{"compound": "NiOCl", "system": "sheet", "method": "revPBE", "density of states within about 0.2 eV of the Fermi energy [states/eV per atom]": 0.743}
{"compound": "silicon(IV) oxide", "space_group": "Pna21", "system": "+0.75% shear, axes [100] and [010]", "method": "optB88-vdW", "remark": "doubtful", "directionally averaged hole effective mass (harmonic mean) [m_0]": 2.314}
{"compound": "MgCdHf2O6", "space_group": "R3", "system": "+1.12% shear, axes [0001] and [11-20]", "method": "DFT (PBE)", "theoretical band gap Eg [eV]": 3.46}
{"compound": "MoGeSi", "space_group": "I4mm", "system": "+1.5% biaxial strain in the (001) plane", "method": "DFT (PBEsol)", "volume per atom [Å^3/atom]": 14.4}
{"compound": "wurtzite aluminium antimonide", "space_group": "P63mc", "method": "PET-OMAD-S (machine-learned potential)", "energy relative to zinc blende [meV/atom]": 3.57}
{"compound": "ordered Mg0.25Zn0.75Te", "space_group": "Cm", "method": "DFT (PBEsol)", "density ρ [g/cc]": 5.202, "average distance from each atom to its closest neighbor [Å]": 2.644, "unit-cell parameter a [Å]": 16.15, "cell parameter along the b axis [Å]": 4.334, "cell length c [Å]": 7.527, "β angle of the conventional unit cell [deg]": 117.7}
{"compound": "stannic selenide", "system": "sheet", "method": "DFT (r2SCAN)", "enthalpy of formation [eV per atom]": -0.42}
{"compound": "Ga2AlAs3", "space_group": "Imm2", "system": "ε = +1.6% along [010], all other strain components zero", "method": "PET-OMat-S (machine-learned potential)", "remark": "without LO-TO splitting", "highest optical phonon frequency at Γ [cm^-1]": 338}